Formula	System	Functional	Remark	Transition level above valence band of Si0.25Ge0.75 (+1/0) [eV]	Transition level below conduction band of Si0.25Ge0.75 (+1/0) [eV]	Transition level above valence band of amorphous SiO2 (+1/0) [eV]	Transition level below conduction band of amorphous SiO2 (+1/0) [eV]	Transition level above valence band of Si0.25Ge0.75 (0/-1) [eV]	Transition level below conduction band of Si0.25Ge0.75 (0/-1) [eV]
interstitial H near the interface of SiO2 on relaxed Si0.25Ge0.75(001)	1.8 Å into the Si0.25Ge0.75 from interface 2, bonded to 1 Ge + 1 Si at charge +1, bonded to 1 Si at charge -1	HSE06	one site in one model; a metastable level; this method missed its lab check	0.23	0.60	4.61	2.86	0.09	0.74